DFT results

compound & symmetry & method & shear modulus (Hill average) [GPa] & Young's modulus (Hill average) [GPa] & Poisson's ratio (Hill average) \\
\hline
PtHf2S3Se3 & Cm, No. 8 & MACE-MPA-0+D3(BJ) (machine-learned potential) & 17.56 & 44.92 & 0.279 \\